compound, symmetry, method, wavelength (dip in reflectance) [nm], reflectance (dip in reflectance) [%]
TiTaFe2, "P4/mmm, No. 123", DFT (r2SCAN), 420, 51
ScZrCuGa, "F-43m, No. 216", DFT (r2SCAN), 400, 39
Zr6C2ON3, C2/m, DFT (r2SCAN), 400, 14
NbRuRhZn, "F-43m, No. 216", DFT (r2SCAN), 530, 52
Sr3Hf2ZrAs6, "C2/m, No. 12", DFT (r2SCAN), 440, 26
rock-salt YBi, Fm-3m, r2SCAN+rVV10, 410, 41
HfTa4Nb3, "P4/mmm, No. 123", DFT (r2SCAN), 530, 41
KZrS2, "R-3m, No. 166", DFT (r2SCAN), 660, 8
SrCuGa3, Cmcm, DFT (r2SCAN), 420, 49
shandite-type Ni3Sn2S2, -, DFT (r2SCAN), 480, 42
CrFe7, Fm-3m, DFT (r2SCAN), 600, 57
La3Al3Si2, "Cmcm, No. 63", DFT (r2SCAN), 430, 44
Sr3Au2Zn3, Cmcm, DFT (r2SCAN), 420, 50
CoGe2, Fm-3m, DFT (r2SCAN), 410, 34
RaAgO2, P4/mmm, DFT (r2SCAN), 490, 9
Mg2InSn3, "Cmmm, No. 65", DFT (r2SCAN), 490, 76
Hf2RhIr, "Pmmn, No. 59", DFT (r2SCAN), 390, 39
Ni2MnIn, Fm-3m, DFT (r2SCAN), 440, 35
Sr2AuIn7, "P4mm, No. 99", DFT (r2SCAN), 520, 61
HfZr2, "Pnma, No. 62", DFT (r2SCAN), 690, 59
Sr2Au9Bi, "R-3m, No. 166", DFT (r2SCAN), 520, 53
V2CrCo, "P4/mmm, No. 123", DFT (r2SCAN), 670, 53
Sc2MgTiN, "P4/mmm, No. 123", DFT (r2SCAN), 480, 40
ordered Y3PtTe1.5S0.5, "C2/m, No. 12", r2SCAN+rVV10, 720, 18
Mg3AgAu12, "P4/mmm, No. 123", DFT (r2SCAN), 460, 50
Ru2HfIn, P4/mmm, DFT (r2SCAN), 430, 44
W5Mo6Al, "Immm, No. 71", DFT (r2SCAN), 450, 53
WPd2, "Immm, No. 71", DFT (r2SCAN), 520, 54
MgMnO4, "C2221, No. 20", r2SCAN+U, 520, 15
Sc3Ir, "Cmcm, No. 63", DFT (r2SCAN), 400, 38
Y6Ag5Sb, "Immm, No. 71", DFT (r2SCAN), 430, 38
Y2CuS4, "P21/m, No. 11", DFT (r2SCAN), 560, 24